Compound  Symmetry  System  Method  Remark  Result  experiment
orthorhombic ZnCuPd3  Cmcm, #63  (001) surface plane, 4.0 Å film  r²SCAN+SOC  doubtful: it includes the strain energy of another functional's geometry  surface energy 1.6 J/m²  -
orthorhombic TaMnBa4O8  Cmmm, #65  neutral Ba monovacancy (V_{Ba}) (site 1 of 2), 28-atom cell, from the pure elements  mBEEF  doubtful: it includes the strain energy of another functional's geometry  formation energy 5.5 eV  -
triclinic Au5Pd4Sc  P-1, #2  (001) surface plane, 18.2 Å film  MACE-MPA-0 (machine-learned potential)  -  surface energy 1.1 J/m²  -
PtIrGe4  -  film, in (110) orientation,, about 8 Å thick  GGA-PBEsol  -  lattice constant a 7.275 Å; lattice constant b 7.275 Å; mean distance to the nearest neighbour 2.513 Å; height between the outermost atoms 6.448 Å  -
cubic Pd3CdO4  Pm-3n, #223  neutral Cd interstitial (Cd_{i}), 32-atom cell  r²SCAN  -  density of states within about 0.4 eV of the Fermi level 0.212 states/eV per atom  -
rhombohedral Ga4IrRu2Sr  R-3m, #166  neutral Ga monovacancy (V_{Ga}) (4-fold site), 32-atom cell  GGA-PBEsol  -  density of states within about 0.4 eV of the Fermi level 0.596 states/eV per atom  -
tetragonal Zn3PtSr2Ge4  P-4m2, #115  -  TM  -  density of states within about 0.4 eV of the Fermi level 0.353 states/eV per atom  -
rhombohedral AlGa3N2P2  R3m, #160  (11-20) surface plane, 3.5 Å film  r²SCAN+SOC  doubtful: it includes the strain energy of another functional's geometry  surface energy 0.5 J/m²  -
hexagonal Pd5Pt  P-6m2, #187  (11-20) surface plane, 6.8 Å film  r²SCAN  -  density of states within about 0.2 eV of the Fermi level 2.000 states/eV per atom  -
monoclinic BiLaO2Se  P21/m, #11  (010) surface plane, 8.1 Å film  HSEsol+SOC  -  computed smallest direct gap 2.732 eV  -
orthorhombic ZnNa2Ge2Se6  Fmmm, #69  -  PBEsol+D3  -  computed widest gap near the Fermi level 1.463 eV; computed gap between filled and empty levels 1.463 eV  ZnNa2Ge2Se6 (tetragonal): band gap = 2.36 eV
tetragonal BiSn2Ga2  P4/mbm, #127  (100) surface plane, 12.8 Å film  DFT-LDA  doubtful  density of states within about 0.2 eV of the Fermi level 0.387 states/eV per atom  -
orthorhombic Pd2MgCa2  Immm, #71  -  GGA-PBEsol  -  formation energy -0.6 eV per atom  -
tetragonal Sn2Pb2TeS3  P4/mmm, #123  -  GGA-PBEsol  -  volume 27 Å³ per atom  -
NbTa2Sc3C6  -  film, in (010) orientation,, about 14 Å thick ({11-20} on the underlying hexagonal axes), with Y for the outermost Sc  DFT-LDA  -  work function 3.2 eV  -
rhombohedral TaBi2NaO6  R3, #146  Mo on the Ta site (Mo_{Ta}), 1 in 4  r²SCAN  -  substitution energy 3.8 eV  -
tetragonal Rh2HfLa  P4/mmm, #123  -  HSEsol  -  computed band gap 0.0 eV  -
monoclinic lithium barium phosphate  -  As on the P site (As_{P}), 1 in 6  HSE  doubtful: two programs disagree under PBEsol  substitution energy 4.3 eV  -
rhombohedral Ru7Ta6  R-3m, #166  (10-11) surface plane, 8.7 Å film  GGA-PBEsol  -  computed band gap 0.0 eV  -
MgZrZn2  P4/mmm  (110) surface, 8.7 Å film  MACE-MPA-0 (machine-learned potential)  -  surface energy 1.1 J/m²  -
tetragonal CuY2Ca  P4/mmm, #123  Li on the Cu site (Li_{Cu}), 1 in 8  GGA-PBEsol  -  density of states within about 0.4 eV of the Fermi level 1.275 states/eV per atom  -
monoclinic AlGa2As2Sb  Pm, #6  neutral Al monovacancy (V_{Al}) (next to 3 As and 1 Sb), 24-atom cell, from the pure elements  r²SCAN  doubtful  formation energy 3.3 eV  -
Ge5Si3  Amm2  Ga substituting for Ge (site 3 of 4), 1 in 20  HSE  doubtful: the cell isn't fully relaxed  computed widest gap near the Fermi level 0.474 eV; computed gap between filled and empty levels 0.000 eV  -
rhombohedral AlRuLa2O6  R-3, #148  (11-20) surface plane, 11.1 Å film  HSE  -  ionization potential 5.2 eV  -
monoclinic Al2Sc2Y3N7  C2/m, #12  As on the N site (As_{N}) (next to 3 Al and 3 Y), 1 in 21  GGA-PBEsol  -  computed gap between filled and empty levels 0.000 eV  -
rhombohedral Zn2AgMg4Sr  R-3m, #166  neutral Mg interstitial (Mg_{i}), 32-atom cell  SOGGA  -  density of states within about 0.4 eV of the Fermi level 0.424 states/eV per atom  -
double perovskite strontium aluminum tantalate  -  Mn on the Ta site (Mn_{Ta}), 1 in 4  r²SCAN  doubtful: the moment doesn't fit the electron count, so bands are partly filled on this k-mesh  net spin moment of the cell 3.334 μB; largest spin moment on one atom 2.767 μB  -
tetragonal Zn2Cu2Ca  I4/mmm, #139  (100) surface plane, 4.1 Å film  HSE  -  work function 3.5 eV  -
Sn2Ge3C  Imm2  -  GGA-PBEsol  -  lowest optical phonon at the zone centre (negative if imaginary) 42.61 cm⁻¹  -
monoclinic BiYK2S4  P2/m, #10  neutral Y-on-Bi antisite (Y_{Bi}), 32-atom cell  r²SCAN+D3(BJ)-ATM  -  computed widest gap near the Fermi level 2.877 eV; computed gap between filled and empty levels 2.877 eV  -
orthorhombic ZnCu2Au  F222, #22  -  PET-MAD-S 1.6 (machine-learned potential)  -  shear modulus (Hill average) 44.48 GPa; Young's modulus (Hill average) 119.4 GPa; elastic constant C11 159.6 GPa; elastic constant C12 108.7 GPa; elastic constant C13 109.1 GPa; elastic constant C33 164.9 GPa  -
hexagonal Rh6ZrGe4  P-6m2, #187  neutral Zr-on-Ge antisite (Zr_{Ge}) (9-fold site), 33-atom cell  HSE  -  density of states within about 0.4 eV of the Fermi level 0.347 states/eV per atom  -